Computed values

compound, case, method, normal translational energy En of H at time 2.28 fs [eV], normal translational energy En of H at time 5.35 fs [eV], normal translational energy En of H at time 10 fs [eV], normal translational energy En of H at time 16.69 fs [eV]
bare p(2×2) buckled-dimer (100) surface of germanium modified by adding 0.8 HCl per square nanometer, "recoil ejection of H from the surface, T = 0 K, cell area A = 1.28 nm², E_recoil = 3.266 eV, outward and ⊥ surface, H bound to 1 surface Ge, height −0.52 Å relative to the topmost atom, single trajectory", r2SCAN molecular dynamics, 2.23, 0.96, 0.43, 0.21